First-principles data

- Au2 Sb1 Sn1 (space group R-3m), +0.75% biaxial strain in the (11-20) plane: HSE12s calculated band gap 0.00 eV
- Zn2SnO4 (zinc orthostannate) (space group I-42m): DFT-HSE06 calculated band gap 2.73 eV
- SrPd7 (space group Fm-3m), on the lattice of CaPd7: DFT-PBEsol calculated band gap 0.00 eV
- In1 Ir1 Mg1 Zr1 (space group F-43m): B3PW91 calculated band gap 1.59 eV
- CaPdAuGa2 (space group I-4m2): DFT-HSE06 calculated band gap 0.00 eV
- GaAl2BP4 (space group R3m): HSE12 calculated band gap 2.00 eV
- Al1 B2 Ga2 N5 (space group Imm2), at 2 GPa: MS-PBEl calculated band gap 3.25 eV
- MgCdInBi (space group Pmmm), -0.8% uniaxial strain along [001]: vdW-DF-C09 calculated band gap 0.00 eV
- Al1 Ga2 N1 P2 (space group Imm2): r2SCANh calculated band gap 1.26 eV
- Pt1 Si3 Sr1 (space group I4mm): PBEsol+SOC calculated band gap 0.00 eV
- Br1 I5 In1 Na2 Sb1 (space group P1): GW (G0W0@r2SCAN) calculated band gap 2.28 eV
- Ca1 O3 Pd1 (space group P6_322): PBEsol+DMFT calculated band gap 2.76 eV